| compound | symmetry | case | functional | remark | result |
|---|---|---|---|---|---|
| WC-type MoP (112̄0) surface | - | 6.4-Å-thick slab | PBEsol | - | work function 4.6 eV |
| Ti₃Nb₃Al₂C₄ | P3m1, #156 | substitutional Sc on the Ti site (site 2 of 3), doped with 11.1% scandium | r2SCAN | - | density of states within about 0.4 eV of the Fermi level 0.294 states/eV per atom |
| C49 TiSi₂ (001) surface | - | 12.5-Å-thick slab | rev-vdW-DF2 | doubtful: it includes the strain energy of another functional's geometry | surface energy 1.8 J/m2 |
| Ta2W2Mo | I4mm | - | PBEsol | - | calculated band gap 0.0 eV |
| Mn₃Pd₂Au (010) surface | Cmmm, #65 | 18.1-Å-thick slab | PBEsol | - | work function 4.4 eV |
| WN | P6₃/mmc, #194 | substitutional Nb on the W site (site 2 of 2), 1/16 substitution | PBEsol | doubtful | substitution energy -2.0 eV |
| BaS (112̄0) surface | P6₃/mmc, #194 | 10.9-Å-thick slab | PBEsol | - | surface energy 0.7 J/m2 |
| ordered Sc₀.₇₅Al₀.₁₂₅In₀.₁₂₅N | P2, #3 | - | r2SCAN | - | hole mass (harmonic mean over directions) 0.506 m_e; energy of mixing from Sc3InN4 and Sc3AlN4 in the P2/c structure 15.29 meV/atom |